With HISS, we obtain for a (10-10) slab of BaAu5 (P6/mmm) (8.0 Å thick film) a density of electronic states g(E) within roughly 0.2 eV on either side of the Fermi level of 0.455 states/eV per atom.
Calculations on the (100) surface of Sr2Pd2Bi3 (C2/m) (10.6 Å film) with WC yield a density of electronic states g(E) within roughly 0.2 eV on either side of the Fermi level of 0.276 states/eV per atom.
With DFT-r2SCAN, we obtain for Ga2Sn2Bi (I4/mmm) a density of electronic states g(E) within roughly 0.2 eV on either side of the Fermi level of 0.558 states/eV per atom.
Calculations on a (010) slab of Ba4TeI4 (C2/m) (7.3 Å thick film) with DFT-HSE06 yield a density of electronic states g(E) within roughly 0.2 eV on either side of the Fermi level of 0.605 states/eV per atom.
Calculations on the (100) surface of YTi2Rh2 (I4/mmm) (8.4 Å film) with DFT-PBEsol yield a density of electronic states g(E) within roughly 0.2 eV on either side of the Fermi level of 1.348 states/eV per atom.
Calculations on a (100) slab of Hf4AlP (I422) (16.3 Å thick film) with MS1 yield a density of electronic states g(E) within roughly 0.2 eV on either side of the Fermi level of 0.497 states/eV per atom.
Calculations on ScAuGa (P63/mmc) with DFT (LDA) yield a density of electronic states g(E) within roughly 0.2 eV on either side of the Fermi level of 0.659 states/eV per atom.
Calculations on the (110) surface of FeCo2Ga (Fm-3m) (8.0 Å film) with rev-vdW-DF2 yield a density of electronic states g(E) within roughly 0.2 eV on either side of the Fermi level of 0.749 states/eV per atom and a largest local magnetic moment (spin contribution) of 2.717 μB.
Calculations on CaHf2Ir2 (I4/mmm) with DFT-PBEsol yield a density of electronic states g(E) within roughly 0.2 eV on either side of the Fermi level of 0.647 states/eV per atom, a modulus of rigidity (Hill average) of 35.09 GPa, a modulus of elasticity (Hill average) of 96.69 GPa, a C11 of 161.8 GPa, a C12 of 118.9 GPa and a C13 of 105.0 GPa.
With DFT (LDA), we obtain for Ti3Ni2Si4 (C2/m) a density of electronic states g(E) within roughly 0.2 eV on either side of the Fermi level of 0.506 states/eV per atom.
Calculations on the (010) surface of Ba4Ag2N (P21/m) (3.8 Å film) with DFT-PBEsol (remark: doubtful: the cells may differ in a second way, such as a distortion that only some of them made, so their differences needn't come from the stated change) yield a density of electronic states g(E) within roughly 0.2 eV on either side of the Fermi level of 1.139 states/eV per atom.
Calculations on the (10-10) surface of MgLaAu2Zn2 (P-3m1) (7.8 Å film) with DFT-PBEsol yield a density of electronic states g(E) within roughly 0.2 eV on either side of the Fermi level of 0.661 states/eV per atom.
Calculations on the (100) surface of CrCo5 (C2/m) (3.7 Å film) with DFT-r2SCAN yield a density of electronic states g(E) within roughly 0.2 eV on either side of the Fermi level of 1.074 states/eV per atom, a spin polarization around the Fermi energy of -44.66 % and a largest local magnetic moment (spin contribution) of 1.976 μB.
With MS0, we obtain for dizirconium carbide (R-3m) a density of electronic states g(E) within roughly 0.2 eV on either side of the Fermi level of 0.535 states/eV per atom and a mean Fermi speed of 3.972 10⁵ m/s.
Calculations on TiNbSe (P4/nmm) with MS-B86bl yield a density of electronic states g(E) within roughly 0.2 eV on either side of the Fermi level of 0.593 states/eV per atom.
Calculations on nickel diselenide (P-3m1) with DFT-r2SCAN yield a density of electronic states g(E) within roughly 0.2 eV on either side of the Fermi level of 0.436 states/eV per atom and a mean Fermi speed of 4.963 10⁵ m/s.
With DFT-PBEsol, we obtain for a (010) slab of TaPd2 (Immm) (5.8 Å thick film) a density of electronic states g(E) within roughly 0.2 eV on either side of the Fermi level of 1.087 states/eV per atom.
With DFT (LDA), we obtain for a (100) slab of Zn2Ga2Al3 (C2/m) (22.8 Å thick film) a density of electronic states g(E) within roughly 0.2 eV on either side of the Fermi level of 0.374 states/eV per atom.
Calculations on VCrMnGe (F-43m) with DFT-r2SCAN (remark: doubtful) yield a density of electronic states g(E) within roughly 0.2 eV on either side of the Fermi level of 0.516 states/eV per atom, a mean Fermi speed of 2.593 10⁵ m/s, a spin polarization around the Fermi energy of -99.82 % and a largest local magnetic moment (spin contribution) of 1.802 μB.
Calculations on a (110) slab of YScAgCu (P4mm) (7.2 Å thick film) with DFT-r2SCAN yield a density of electronic states g(E) within roughly 0.2 eV on either side of the Fermi level of 0.822 states/eV per atom.
With r2SCAN+SOC, we obtain for La2AgSn2 (P4/mbm) a density of electronic states g(E) within roughly 0.2 eV on either side of the Fermi level of 0.587 states/eV per atom.
With DFT (LDA), we obtain for a (001) slab of MgScGa (Pnma) (16.6 Å thick film) a density of electronic states g(E) within roughly 0.2 eV on either side of the Fermi level of 0.749 states/eV per atom.
Calculations on a (110) slab of Au3Ag2 (I4/mmm) (4.0 Å thick film) with r2SCAN+SOC yield a density of electronic states g(E) within roughly 0.2 eV on either side of the Fermi level of 0.233 states/eV per atom.
Calculations on the (001) surface of MnGaSn (I4/mmm) (18.3 Å film) with DFT-HSE06 yield a density of electronic states g(E) within roughly 0.2 eV on either side of the Fermi level of 0.322 states/eV per atom, a spin polarization around the Fermi energy of -7.95 % and a largest local magnetic moment (spin contribution) of 3.788 μB.